[r2SCAN meta-GGA] near-interfacial Si DB (three back bonds to O) with added Br in a stack of SiO2 on {0001}-oriented 4H-SiC, 4.6 Å from interface 1 on the amorphous SiO2 side, Si-face (0001) 4H-SiC/SiO2 interface (remark: one site in one model; the site was built around H, so may be tight; a lower structure may be missing; not checked against measurements): passivation reaction energy (negative if exothermic) exchanging atoms with Br2 molecules (Fermi level at mid-gap of 4H-SiC) = -2.62 eV, passivation reaction energy (negative if exothermic) from HBr, releasing 1/2 H2 (Fermi level at mid-gap of 4H-SiC) = -2.09 eV
[HSE06 hybrid DFT] As dangling bond (backed by one Al, one Ga and one In) with added Br near the interface of Al2O3 on As-terminated In0.5Ga0.5As(001), in In0.5Ga0.5As, 0.8 Å from the lower As-terminated In0.5Ga0.5As(001)/Al2O3 interface (no. 2) (remark: one site in one model; the defect moves or rebonds away from this site; the site was built around H, so may be tight; a lower structure may be missing; the passivant doesn't stay bonded at the defect; not checked against measurements): passivation reaction energy (negative if exothermic) exchanging atoms with Br2 molecules (Fermi level at mid-gap of In0.5Ga0.5As) = -1.12 eV, passivation reaction energy (negative if exothermic) from HBr, releasing 1/2 H2 (Fermi level at mid-gap of In0.5Ga0.5As) = -0.57 eV
[r2SCAN meta-GGA] Si dangling bond (backed by two O and one Si) with added Br near the interface of SiO2 on Si(110), 1.4 Å from interface 1 on the amorphous SiO2 side (remark: one site in one model; the site was built around H, so may be tight; a lower structure may be missing; not checked against measurements): passivation reaction energy (negative if exothermic) exchanging atoms with Br2 molecules (Fermi level at mid-gap of Si) = -2.19 eV, passivation reaction energy (negative if exothermic) from HBr, releasing 1/2 H2 (Fermi level at mid-gap of Si) = -1.66 eV